First-principles data

## clean (0001)-oriented α-Al₂O₃ surface, surface Al atom (bonded to 3 O, and to O of the adsorbate; 0.4 Å above the adsorbate-free surface's top heavy atom) beside reacted AlMe2(OiPr) (split into C4H10AlO (on Al and O) and CH3 (on Al)), surface coverage 0.73 nm⁻²
r²SCAN ΔSCF on r²SCAN+rVV10 geometries results
remark: its lab check passed, but had no case like this; other products may be lower
ΔBE(Al 2p3/2) vs. the substrate peak: 0.24 eV
initial-state term of ΔEB(Al 2p3/2) relative to the substrate line: -0.08 eV
Al 2p3/2 core-level shift from the substrate line (final-state part only): 0.32 eV